| Compound | Symmetry | System | Method | Remark | Result |
|---|---|---|---|---|---|
| monoclinic HfO2 | - | vacant oxygen site adjacent to silicon substituting for hafnium, charge -1, spin 1/2, on the O site with 3 Hf at a mean 2.08 Å, about C1 symmetry, nucleus: O with 1 Si at 1.74 Å and 2 Hf at 2.09 to 2.13 Å, 1.74 Å from the atom with the most spin | DD-PBE0 on HSE06 geometries | the sign means little, as η is near 1 | electric quadrupole interaction constant eQV_zz/h of O-17 -2.60 MHz |
| wurtzite GaN with 6.25% Zn and 2.08% W on the cation sublattice | - | cell and ions relaxed to zero stress, one Ga44Zn3WN48 SQS cell, single ferroelectric domain | r²SCAN+rVV10 | not checked against measurements | elastic tensor component C11 348 GPa; elastic tensor component C12 135 GPa; elastic tensor component C13 98 GPa; elastic tensor component C33 374 GPa; elastic tensor component C44 91 GPa |
| 3R-MoS2 | R3m | Ge on Mo's site, with the pure elements as reservoirs | DFT-HSE06 | a hybrid suits this metal reservoir poorly; not checked against measurements | defect formation energy with E_F halfway between the VBM and CBM 5.07 eV; favoured charge state with the Fermi energy at the middle of the band gap -2 e; defect formation energy at the valence band maximum (q = 0) 5.59 eV; defect formation energy at the valence band maximum (q = -1) 5.77 eV; defect formation energy at the valence band maximum (q = -2) 6.41 eV |
| amorphous InGaZnO4 with 6.9 OH per nm² | - | C atom (in a molecule with no bond to the surface; bonded to 3 C and Ru; one of 2 alike) of intact adsorbed Ru(EtCp)2, coverage 0.86 per nm² | r²SCAN ΔSCF on r²SCAN+rVV10 geometries | not checked against measurements; one small patch, and a learned potential made the glass; the surface is metastable, as it has a lower form | core-level C 1s binding-energy shift (relative to C bonded to 3 C and Ru in gaseous Ru(EtCp)2) -0.41 eV; initial-state part of the C 1s shift (relative to C bonded to 3 C and Ru in gaseous Ru(EtCp)2) 0.37 eV; final-state (screening) part of the C 1s shift (relative to C bonded to 3 C and Ru in gaseous Ru(EtCp)2) -0.78 eV |
| gas-phase cleavage of the parent ion C2F3⁺ into the fragment ion CF2C⁺ and atomic F | - | parent molecule: trifluorovinyl radical | ωB97M-V//ωB97X-D3(BJ) | not checked against measurements; a ground state's spin is unsure | dissociation energy (T = 0 K) 5.25 eV |
| free pair of neutral iodine and bismuth atoms | - | best candidate found for the electronic ground state | scalar-relativistic r²SCAN | - | HOMO eigenvalue at an interatomic distance of 1.5 Å -3.80 eV; HOMO eigenvalue at an interatomic distance of 1.6 Å -3.91 eV; HOMO eigenvalue at an interatomic distance of 1.8 Å -4.12 eV; HOMO eigenvalue at an interatomic distance of 2 Å -4.35 eV; HOMO eigenvalue at an interatomic distance of 2.2 Å -4.62 eV; HOMO eigenvalue at an interatomic distance of 2.4 Å -4.90 eV |
| surface reaction Al(CH3CH(CH2)CH3)(CH2CHCH2)(ads) → Al(CH2CHCH2)(ads) + CH3CH(CH2)CH3(ads) on NiAl(110), Al/Ni-terminated | - | - | harmonic transition-state theory on r²SCAN+rVV10//rev-vdW-DF2 | the same calculation in rev-vdW-DF2 missed its lab check on barriers | log10 k_f(200 °C) in s⁻¹ 6.3; log10 k_f(300 °C) in s⁻¹ 7.4; log10 k_f(400 °C) in s⁻¹ 8.2; log10 of the reverse reaction rate per site in s⁻¹ at unit coverages and 300 °C 10.7 |
| amorphous SiO2 with 4.1 OH per nm² | - | tetraisopropoxohafnium adsorbed on a full inhibitor layer of (dimethylamino)trimethylsilane (bound by SiMe3(NMe2) + H* → SiC3H9* + C2H7N; 2.8 per nm²), less one molecule per cell,, 1.45 nm² cell, gas at 10 Pa | transition-state theory on rev-vdW-DF2//r²SCAN+rVV10 | not checked against measurements; crowded by its periodic images; one patch of a glass that a learned potential made; the slab has a lower form; with estimated vibrations | log10 θ_mol,eq (fractional, non-reactive) at 250 °C -9.2 |
| gas-phase reaction Os(PF3)4 → Os(PF3)3 + PF3 | - | - | a collision-limit estimate on ωB97M(2)//PBE0-D3(BJ) | not checked against measurements; a ground state's spin is unsure | log10 of the upper limit to the high-pressure-limit rate constant (s⁻¹) at 200 °C -5.3; log10 of the upper limit to the high-pressure-limit rate constant (s⁻¹) at 300 °C -1.0; log10 of the upper limit to the high-pressure-limit rate constant (s⁻¹) at 400 °C 2.1 |
| coherent epitaxial Pt film on Rh(100) | - | 1 atomic layer | r²SCAN+rVV10 | - | work function Φ 5.67 eV; shortest adlayer–Rh(substrate) interatomic distance, first adlayer 2.70 angstrom; average Bader charge of the first-layer atoms -0.16 e; absolute Hirshfeld spin moment per atom of the top layer 0.00 Bohr magnetons; d-band center of the topmost atomic layer (E_F = 0) -2.56 eV |
| surface step CH3CH2OH* + F* → CH3CH2O* + HF* on the (110) face of tungsten | - | - | harmonic transition-state theory on rev-vdW-DF2 | this method missed its lab check on barriers | log10 of the reverse reaction rate per site in s⁻¹ at unit coverages and 300 °C 10.2 |
| aqueous conversion of [CaF(OH)(H2O)6] (distorted square antiprismatic, singlet) to [CaF(OH)(H2O)4] (octahedral, singlet) | - | balanced with H2O(l) | r²SCAN-D4/SMD//B3LYP-D4 with no outer waters | not checked against measurements | standard ΔG at 25 °C -0.8 kJ mol⁻¹ |